Calculations on a surface N atom (bonded to 2 H and Si, and to C of the adsorbate; donating 2 H bonds to N; 0.7 Å below the adsorbate-free surface's top heavy atom) beside intact adsorbed butanal on amorphous Si2N2O with surface densities of 1.7 NH2, 3.4 OH and 3.4 NH per nm² (adsorbate coverage of 0.85 per nm²) with r2SCAN on r2SCAN+rVV10 geometries (remark: one small patch, and a learned potential made the glass; the surface is metastable, as it has a lower form) yield a N Bader charge (ground state) of -1.35 e and a final-state partial charge on N from Bader analysis, including the charge of the core hole of -1.32 e.

With harmonic transition-state theory on rev-vdW-DF2, we obtain for CH3CH(CH3)OH* → CH3CH(CH2)OH* + H*, Rh(111), 2.5 Me-amd nm⁻² precoverage (1.57 nm² cell, Me-amd: N,N'-dimethylacetamidinate) (remark: this method missed its lab check on clean surfaces' barriers; may be too fast, as any rise to the separated fragments isn't counted) a log₁₀ of the forward rate constant kf (s⁻¹) at 200 °C of 5.3, a log₁₀ of the forward rate constant kf (s⁻¹) at 300 °C of 6.4 and a log₁₀ of the forward rate constant kf (s⁻¹) at 400 °C of 7.3.

With r2SCAN, we obtain for Ti-site Cd in tetragonal STO (net charge -2 e) (remark: such values missed their lab check) a mean initial-state O 1s binding energy shift of 6 atoms at 2.2 Å from the defect centre, relative to the pristine crystal of -0.17 eV.

Calculations on an O atom (bonded to 1 Ga and 2 Zn; 3.44 Å from the defect) at an O vacancy with one H 3.6 Å away (charge -1; as H on metal; the missing O was bonded to 1 Ga and 3 Zn; the metals nearest to the vacant site are Zn at 1.2 Å, Ga at 1.6 Å, Zn at 2.4 Å, Ga at 3.0 Å and Ga at 3.5 Å) in amorphous In-Ga-Zn oxide (In:Ga:Zn = 1:3:2) with HSE06 on r2SCAN geometries (remark: such values missed their lab check; a learned potential made the glass; metals trap two of the electrons, and in HSE06 such forms are almost never as stable as charge +1) yield a C_Q (e²qQ/h) of ¹⁷O of 5.43 MHz.

Calculations on mode I cleavage on (100) in orthorhombic Cu3Sn (space group Pmmn, No. 59) (D0a structure, axes b < c < a, cut between atomic planes 1.35 Å apart, with Cu and Sn outermost on one side and Cu on the other) with r2SCAN yield an areal density of broken bonds of 58.6 per nm² and a longitudinal stiffness coefficient C_nnnn along the plane normal n of 184 GPa.

With r2SCAN with HSE06 band edges, we obtain for interstitial B in Ga7AlAs8 (space group F-43m) (an ordered alloy) (remark: a lower state may be missing; such peaks were too low in GaN) an emission peak energy for radiative hole capture in charge state -1 of 0.77 eV.

With HSE06 on r2SCAN+rVV10 geometries, we obtain for antipolar orthorhombic (Pbca) ZrO2 doped with 12.5 cat.% Y, charge-compensated by oxygen vacancies on 3.12% of the O sites (in-plane lattice fixed to the polar phase's (001) plane at -2% biaxial strain, most stable orientation of this phase, one Zr28Y4O62 special quasirandom structure) (remark: not checked against measurements) a calculated electronic band gap (counting any defect levels) of 5.26 eV.

Calculations on an In atom (bonded to 6 O; 3.64 Å from the defect) at an O vacancy (charge +2; the missing O was bonded to 2 Ga and 1 Zn; nearest metals Zn at 2.0 Å, Ga at 2.4 Å, Ga at 3.0 Å, Zn at 3.5 Å and In at 3.6 Å) in amorphous oxide with a metal composition of In:Ga:Zn = 1:4:1 with LAK on r2SCAN geometries (remark: such values missed their lab check, which had only other elements; a learned potential made the glass) yield a ¹¹⁵In C_Q of -125 MHz.

Calculations on Ga-site Au in wurtzite gallium nitride (space group P6_3mc, No. 186) (charge -1, spin 1/2, about C3v symmetry, nucleus: Ga with 4 N at 1.92 to 1.96 Å, 3.21 Å from the atom with the most spin, mean of 3 alike) with HSE06 (remark: the isotropic part lacks core polarization) yield an isotropic hf interaction constant a of ⁶⁹Ga of -45.6 MHz and an anisotropic part (A∥ − a_iso)/2 of the ⁶⁹Ga hyperfine interaction of 1.00 MHz.

With r2SCAN ΔSCF, we obtain for an interstitial Au atom in 4H-silicon carbide (4H polytype, charge +1, on the Si site with 4 C at 1.89 to 1.90 Å, atom: C with 3 Si at 1.80 to 1.82 Å and 1 Au at 2.05 Å, 2.1 Å from the defect) (remark: such values missed their lab check) a C 1s XPS chemical shift vs. the equivalent site in the defect-free crystal of -0.61 eV, a C 1s core-level binding energy shift relative to the average over C sites in the perfect crystal of -0.58 eV, an initial-state contribution to the C 1s core-level shift relative to the same site in the perfect crystal of -0.45 eV and a core-hole screening component of the carbon 1s XPS chemical shift vs. the same crystallographic site in the defect-free crystal of -0.16 eV.

Calculations on a defect pair of Zr-site Hf and an O self-interstitial in monoclinic zirconium dioxide (space group P2_1/c, No. 14) (charge -1, spin 1/2, about C1 symmetry, nucleus: Zr with 8 O at 2.07 to 2.36 Å, 2.21 Å from the atom with the most spin) with DD-PBE0 on HSE06 geometries (remark: this charge is never the stable one) yield a ⁹¹Zr quadrupole coupling constant CQ of 16.1 MHz and a N↑ − N↓ in the atom's Voronoi cell of -0.014 electrons.

Calculations on NH3-assisted hydrolysis of the Si–N bond in the silicon nitride cluster model Si(NH2)2F-N(SiH3)2 in aqueous solution (3 additional explicit water molecules, 1 M etchant, associative pathway, not the lowest path found) with ωB97M-V/C-PCM//B3LYP-D4 (remark: this method missed its lab check; ωB97M-V's Si-N barriers are far below those from measured etch rates) yield an effective activation Gibbs energy at 25 °C (maximum rise above the lowest preceding minimum, reactants included) of 77.4 kJ mol⁻¹.

Calculations on an O atom (bonded to 1 In and 3 Zn at 1.90 to 2.19 Å) in amorphous oxide with a metal composition of In:Ga:Zn = 5:1:3 (melt-quench model no. 6, without defects) with HSE06 on r2SCAN geometries (remark: such values missed their lab check; a learned potential made the glass) yield a C_Q (e²qQ/h) of ¹⁷O of 0.86 MHz.

With DD-r2SCAN, we obtain for Sb on B's site in cubic BAs (space group F-43m) (net spin 0 μB at charge +2 and 1 μB at charge +1) a generalised configuration coordinate offset ΔQ between the +2 and +1 charge states of 0.81 amu^½ Å and a maximum atomic displacement between charge states +2 and +1 of 0.05 angstrom.

With PBEsol, we obtain for the band of the antisymmetric deformation of SiH3 bonded to Ge (mixed with the antisymmetric deformation of SiH3 bonded to Si; 2 modes per cell) at the reacting site after the step Si2H6(g) → SiH3* + SiH3* (at two bonded surface atoms (bare Si and bare Ge)) on (110)-oriented silicon with hydrogen surface termination outside the reaction site (cell covering 1.3 square nanometres) (remark: not checked against measurements; the product may have lower forms) a per-cell infrared absorption intensity for light polarized normal to the surface of 5.2 km/mol.

With r2SCAN+rVV10, we obtain for the band of the C-C stretch of CH3 bonded to C (mixed with the skeletal bend at C bonded to three C and Hf; one mode per cell) at the reacting site after the step O-H* + Hf(MeCp)2Me(OMe) → O-Hf(MeCp)2(OMe)* + CH4 on α-cristobalite SiO2(101) surface with 4.9 single silanol groups per nm² (cell covering 1.6 square nanometres) (remark: not checked against measurements; the product may have lower forms) a per-cell infrared absorption intensity for light polarized normal to the surface of 0.0 km/mol.

Calculations on polar orthorhombic (Pca21) HfO2 with N on 3.12% of the anion sites and compensating vacancies on 1.56% of the O sites ((111) film at 0% biaxial strain, Hf32O61N2 cell, uniform polarization reversal with the polar and spacer layers swapping roles) with r2SCAN (remark: not checked against measurements) yield a total energy change on polarization reversal with the dopant configuration frozen of 32.1 meV per formula unit and a half of the polarisation reversal 2P_s along the c-axis of 49.8 μC/cm2.

With LAK on r2SCAN geometries, we obtain for a Zn atom (bonded to 3 O; to 4 O without the defect; 1.83 Å from the defect) at an O vacancy holding one H (charge -1; as H on metal; the missing O was bonded to 4 Zn; nearest metals Zn at 1.6 Å, Zn at 1.6 Å, Zn at 1.8 Å, Zn at 2.1 Å and Zn at 3.3 Å) in amorphous In-Zn oxide (In:Zn = 1:2) (remark: such values missed their lab check; a learned potential made the glass; it may ionize in a larger cell; metals trap two of the electrons, and in HSE06 such forms are almost never as stable as charge +1) a ⁶⁷Zn C_Q of -17.1 MHz.

Calculations on the reaction Mo(C6H6)2* + O* → Mo(C6H6)* + cyclo[CH(O)CHCHCHCHCH]* on Mo(111) with optB88-vdW//rev-vdW-DF2 (remark: the same calculation in rev-vdW-DF2 missed its lab check; the path may rise further; only an estimate, as no saddle converged) yield an activation barrier with respect to the separately adsorbed reactants of 0.78 eV.

Calculations on a surface O atom (bonded to Ru, and to W of the adsorbate; 1.0 Å above the adsorbate-free surface's top heavy atom) beside reacted WCl6 (split into Cl4W (on O and Ru) and 2 × Cl (on Ru)) on Ru(0001), with a quarter layer of O in hcp hollows (2×2) (coverage 0.99 per nm²) with r2SCAN on r2SCAN+rVV10 geometries (remark: other products may be lower) yield an O Bader charge (ground state) of -0.86 e and a final-state partial charge on O from Bader analysis, including the charge of the core hole of -0.62 e.

With r2SCAN+rVV10, we obtain for an antiparallel bilayer of CdCl2 midway between AbC AcB and AbC BaC stacking (sites lettered from the bottom, anions in capitals) (remark: not checked against measurements) a stacking energy ΔE_stack relative to the AbC AcB registry of 13.75 meV per unit cell and a vertical distance between the nearest atomic planes of adjacent layers of 3.103 angstrom.

With r2SCAN, we obtain for a defect pair of O-site S and a vacant O site in baddeleyite-type hafnia (most favourable atomic arrangement for each defect charge) (remark: its two charges lie on unlike sites or axes; not checked against measurements) an E(+/0) - E_VBM of 3.70 eV, a linear pressure coefficient of ε(+1/0) − E_VBM of 0 meV/GPa and a pressure coefficient of EC − ε(+1/0) of 6 meV/GPa.

With HSE06, we obtain for an interstitial Pt atom in monoclinic ordered Ga0.125Al0.875N (space group Cm, No. 8) (ordered alloy) (remark: a lower state may be missing; not converged with the cell's size; spin-orbit coupling matters here, and is left out; less sure for a partly filled d or f shell; the host's gap may be too narrow; this method missed its lab check) an E(+/0) - E_VBM of 1.81 eV and an E_CBM - E(+/0) of 3.42 eV.

With BEEF-vdW on rev-vdW-DF2 geometries, we obtain for an ordered monolayer of the amine C10H6F17N (R-NH2 → RNH2*, R = 1H,1H,2H,2H-perfluorodecyl) on clean (110) facet of NiAl (remark: this kind of calculation missed its lab check) a packing density with the lowest energy per molecule among 2.47, 2.89 and 3.46 of 2.47 molecules/nm².

With RPBE on r2SCAN geometries, we obtain for vacancy-mediated migration of Ge in hexagonal MoP (molybdenum phosphide) (space group P-6m2, No. 187) (on the P sublattice, in a pair with one P vacancy) (remark: the same calculation in r2SCAN missed its lab check) an Ea for diffusion at constant cv of 1.79 eV.

With DD-PBE0 on HSE06 geometries, we obtain for Ca on Al's site next to Zn on Al's site in wurtzite AlN (space group P63mc) (charge +1, spin 3/2, about Cs symmetry, nucleus: Al with 4 N at 1.86 to 1.90 Å, 1.9 Å from the atom with the most spin, mean of 2 alike, the higher in isotropic coupling's size of 2 such) (remark: a state with opposed spins is lower; the ground state is unsure) an aluminum-27 nuclear quadrupole coupling eQV_zz/h of 6.17 MHz and a N↑ − N↓ in the atom's Voronoi cell of -0.005 electrons.

With HSE06, we obtain for Mg on In's site next to Zn on In's site in bixbyite In2O3 (space group Ia-3) (charge -1, spin 1/2, on the In site with 6 O at a mean 2.18 Å and the In site with 6 O at a mean 2.19 Å, about C1 symmetry, nucleus: In with 6 O at 2.14 to 2.26 Å, 2.26 Å from the atom with the most spin) (remark: this charge is never the stable one; the isotropic part lacks core polarization) an isotropic part of the ¹¹⁵In hyperfine interaction of -58.3 MHz and a b(¹¹⁵In) (A∥ = a + 2b) of -2.51 MHz.

With r2SCAN+rVV10, we obtain for polar orthorhombic (Pca21) ZrO2 with N on 1.56% of the anion sites and Cl on 1.56% of the anion sites (Zr32O62NCl cell, zero applied stress, homogeneous P reversal with polar → spacer and spacer → polar layer transformation) (remark: the band's highest image may be no saddle; another path to the same state is lower) a cell volume per cation at the saddle point of 36.77 Å3 and a calculated electronic band gap (at the transition state) of 4.39 eV.

With RPBE//r2SCAN+rVV10, we obtain for the reaction I(g) → I(surface) on initially clean Nb(110) after adsorption of 3.3 I atoms per nm² (simulation cell with a 0.92 nm² cross-section parallel to the surface) (remark: r2SCAN+rVV10 missed its lab check) a mean reaction energy between zero coverage and this coverage of -3.41 eV.

Calculations on O migration by the interstitial mechanism in TaN (space group P-62m) (on the way O takes a site of N and pushes that atom out, in the slowest direction, along [001]) with r2SCAN + harmonic transition-state theory (remark: not checked against measurements; a lower path may have been missed) yield a log10 of the diffusion coefficient in m²/s at 100 °C of -72.4, a log10 of the diffusion coefficient in m²/s at 400 °C of -42.5, a log10 of the diffusion coefficient in m²/s at 800 °C of -28.6, an activation energy for diffusion from the Arrhenius slope at 400 °C of 4.98 eV and a log₁₀[D₀/(m² s⁻¹)] at 400 °C of -5.2.

Calculations on (001)-oriented polar orthorhombic ZrO2 (space group Pca2_1) between short-circuited nitrogen-terminated HfN(111) electrodes (single-domain slab with 8 cation planes, rock-salt-structured HfN strained to match it, abrupt contacts, P = 0 for cubic fluorite) with HSE06 band edges on the r2SCAN+rVV10 line-up (remark: this method missed its lab check; an electrode reconstructed) yield an electron Schottky barrier height with polarization pointing away from the interface of 2.40 eV, an electron Schottky barrier height with polarization pointing toward the interface of 2.46 eV, a depth of the valence-band maximum below the electrode Fermi level (P away from the interface) of 3.15 eV and a Φp (P pointing toward the interface) of 3.09 eV.

With r2SCAN+rVV10, we obtain for vacancy-compensated In-doped Pca2₁ HfO2, In on 6.25% of cation sites and vacancies on 1.56% of O sites (in-plane lattice fixed to the polar phase's (001) plane at -2% biaxial strain, most stable orientation of this phase, one Hf30In2O63 special quasirandom structure) a cell volume per cation of 33.19 Å3 and a half the trace of the in-plane stress tensor (tensile positive) of -1.2 GPa.